First-principles data

melt-quenched amorphous 83.5Al2O3–16.5SiO2 (mol%) / DFT (r2SCAN) (remark: a learned potential made the glass) / static dielectric constant: 9.140
melt-quenched amorphous Sb22S78 / r2SCAN+rVV10 (remark: a learned potential made the glass) / static dielectric constant: 14.1
melt-quenched amorphous Sb36As14Se50 / DFT (r2SCAN) (remark: a learned potential made the glass) / static dielectric constant: 24.522
amorphous Ge23Te66Se11 / DFT (r2SCAN) (remark: a learned potential made the glass) / static dielectric constant: 26.152
melt-quenched amorphous 65.9ZnO–13.6In2O3–13.6GeO2–6.8SnO2 (mol%) / DFT (r2SCAN) (remark: a learned potential made the glass) / static dielectric constant: 13.657
melt-quenched amorphous 50.4Ta2O5–40.6HfO2–9ZrO2 (mol%) / DFT (r2SCAN) (remark: a learned potential made the glass) / static dielectric constant: 18.377
melt-quenched amorphous Ge27As24Se29Te20 / DFT (r2SCAN) (remark: a learned potential made the glass) / static dielectric constant: 16.193
melt-quenched amorphous 77.3In2O3–18.2SnO2–4.5Ga2O3 (mol%) / DFT (r2SCAN) (remark: a learned potential made the glass) / static dielectric constant: 15.353
melt-quenched amorphous Ge32Se68 / DFT (r2SCAN) (remark: a learned potential made the glass) / static dielectric constant: 8.468
melt-quenched amorphous 71.4SiO2–19B2O3–9.5ZrO2 (mol%) / DFT (r2SCAN) (remark: a learned potential made the glass) / static dielectric constant: 4.154
melt-quenched amorphous 63.9Al2O3–36.1SrO (mol%) / DFT (r2SCAN) (remark: a learned potential made the glass) / static dielectric constant: 9.388
melt-quenched amorphous 87Ta2O5–13Nb2O5 (mol%) / DFT (r2SCAN) (remark: a learned potential made the glass) / static dielectric constant: 21.504
melt-quenched amorphous 58.8SnO2–17.6In2O3–23.5GeO2 (mol%) / DFT (r2SCAN) (remark: a learned potential made the glass) / static dielectric constant: 14.347
melt-quenched amorphous 77Ta2O5–23BaO (mol%) / DFT (r2SCAN) (remark: a learned potential made the glass) / static dielectric constant: 18.887
melt-quenched amorphous 85.1SnO2–14.9Ga2O3 (mol%) / DFT (r2SCAN) (remark: a learned potential made the glass) / static dielectric constant: 13.544
melt-quenched amorphous 51.5SnO2–17In2O3–19.9ZnO–11.7WO3 (mol%) / DFT (r2SCAN) (remark: a learned potential made the glass) / static dielectric constant: 15.869
melt-quenched amorphous As35Se65 / DFT (r2SCAN) (remark: a learned potential made the glass) / static dielectric constant: 10.781
melt-quenched amorphous Si0.55Al0.45O0.851N0.616 / DFT (r2SCAN) (remark: a learned potential made the glass) / static dielectric constant: 7.117
melt-quenched amorphous Si57H43 (1.706 g/cc) / DFT (r2SCAN) (remark: a learned potential made the glass) / static dielectric constant: 8.488
melt-quenched amorphous Si0.95Y0.05O0.439N1.024 / DFT (r2SCAN) (remark: a learned potential made the glass) / static dielectric constant: 8.229
amorphous Ge7Se53Te40 / DFT (r2SCAN) (remark: a learned potential made the glass) / static dielectric constant: 19.534
melt-quenched amorphous Y0.73Si0.15Zr0.12O1.052N0.389 / DFT (r2SCAN) (remark: a learned potential made the glass) / static dielectric constant: 17.962
amorphous Si57Sr35Al8 oxynitride with 36% N / DFT (r2SCAN) (remark: a learned potential made the glass) / static dielectric constant: 9.413
melt-quenched amorphous 80.2HfO2–15.6Ta2O5–4.2Y2O3 (mol%) / DFT (r2SCAN) (remark: a learned potential made the glass) / static dielectric constant: 18.953
melt-quenched amorphous Si21Se79 / DFT (r2SCAN) (remark: a learned potential made the glass) / static dielectric constant: 6.385
melt-quenched amorphous 22B2O3–41.5GeO2–36.6SiO2 (mol%) / DFT (r2SCAN) (remark: a learned potential made the glass) / static dielectric constant: 4.365
melt-quenched amorphous Ge49Se40Te11 / DFT (r2SCAN) (remark: a learned potential made the glass) / static dielectric constant: 23.744
amorphous Si83Mg10Sr7 oxide / DFT (r2SCAN) (remark: a learned potential made the glass) / static dielectric constant: 5.270
amorphous Ge45Ti40Si15 oxide / DFT (r2SCAN) (remark: a learned potential made the glass) / static dielectric constant: 9.799
melt-quenched amorphous Hf0.91Zr0.09O0.878N0.748 / DFT (r2SCAN) (remark: a learned potential made the glass) / static dielectric constant: 23.418
melt-quenched amorphous Ge22Sb20S39Se19 / DFT (r2SCAN) (remark: a learned potential made the glass) / static dielectric constant: 15.704
amorphous Al52Ca39Ge9 oxide / DFT (r2SCAN) (remark: a learned potential made the glass) / static dielectric constant: 9.138